[DFT (r2SCAN)] tetragonal Sr2RhPt3Ge4 (space group P-4m2, no. 115): mean Bader basin volume (Sr) = 17.4 Å³, mean Bader basin volume (Rh) = 20.1 Å³, mean Bader basin volume (Pt) = 24.3 Å³, mean Bader basin volume (Ge) = 16.4 Å³